{"compound": "Im-3m K(110) on Fm-3m CdF2(111), fit 3", "method": "r²SCAN+rVV10", "remark": "this method failed a lab check: work of separation", "work of separation [J m-2]": 1.19}
{"compound": "La3TaO7(110) with a BaF2(111) overlayer, coincidence cell 2", "method": "r²SCAN+rVV10", "work of separation [J m-2]": 0.642, "shortest film–substrate distance [Å]": 2.44, "interface dipole potential step ΔV [eV]": -0.541}
{"compound": "MgO(100) with a Ba2Nb5O9(001) overlayer", "method": "r²SCAN+rVV10", "remark": "this method failed a lab check: work of separation", "work of separation [J m-2]": 2.00}
{"compound": "Cu(100) with a Pd4Se(001) overlayer", "method": "r²SCAN+rVV10", "work of separation [J m-2]": 3.42, "shortest film–substrate distance [Å]": 2.43, "ΔΦ (Pd4Se relative to Cu) [eV]": 0.231}